First-principles data

Task: estimate the MACE-MPA-0+D3(BJ) (machine-learned potential) result for the (001) face of Al4GeO8 (space group C2/m, #12) (thickness t = 15.1 Å).
Answer: surface energy 1.6 J/m²

Q: What does DFT-PBEsol give for Zn substituting for In in CuPt-ordered InGaAs2 (space group R3m) (1 in 7)?
A: The substitution energy is 0.3 eV.

Task: estimate the DFT (r2SCAN) result for HfNbTi2O8 (hafnium niobium titanium oxide) (space group Pmmm, #47).
Answer: density of states within about 0.4 eV of the Fermi level 0.379 states/eV per atom

Q: What does AM05 give for a vanadium-on-tungsten substitution (6-fold site) in CdZnW2O8 (cadmium zinc tungsten oxide) (space group P2, #3) (substitution level 1/4)?
A: The largest spin moment on one atom is 0.109 μB.